r2SCAN meta-GGA predicts that BaCu3Te3 (P4/nmm) has a ΔE vs. competing phases of 130 meV per atom and a Fermi-level density of states of 0.09 per eV per atom. r²SCAN+U predicts that Mn3(BO3)2 (Pnnm) has a crystallographic density D_x of 4.06 g/cm³ and a ΔE vs. competing phases of -13 meV per atom. When it is measured, the density is 4.09 g/cm³ (jimboite, calculated from X-ray cell). HSE06 hybrid DFT gives monoclinic Sr₂TiSnO₆ (P2₁/c) a calculated VBM–CBM gap of 4.75 eV. r²SCAN+rVV10 predicts that monoclinic TaNbCl₈ (C2) has a calculated Kane energy parameter of the lowest vertical band-to-band transition of 0.01 eV. r²SCAN, of the electrons alone, at long wavelengths predicts that pyrite-type GeO₂ has a refractive index (RI) of 2.207 and a Δn of 0.000. In experiments on GeO2 (hexagonal, P3121), the size of the birefringence is 0.04. In experiments on GeO2 (quartz, P3121), the refractive index is 1.735. PBEsol, at 300 K with vibrations gives cubic Pt₃Ga₇ (Im3̄m) a V(300 K) from PBEsol including phonons of 17.01 Å3/atom. G0W0@HSE06 gives rhombohedral InCrO₃ (R3̄) (start: HSE06) a G0W0 quasiparticle band gap with an HSE06 starting point of 3.90 eV, a smallest direct QP gap between same-spin bands from one-shot GW on HSE06 of 4.31 eV, a CBM spin splitting ΔE_CBM (G₀W₀/HSE06) of 0.14 eV and a splitting between majority- and minority-spin valence band edges in HSE06-based G0W0 of 1.69 eV. DD-r²SCANH with spin-orbit coupling gives orthorhombic ZrO₂ (Pca2₁) a calculated VBM–CBM gap of 6.17 eV. Experiment gives ZrO2 (phase not stated) a band gap of 5.8 eV.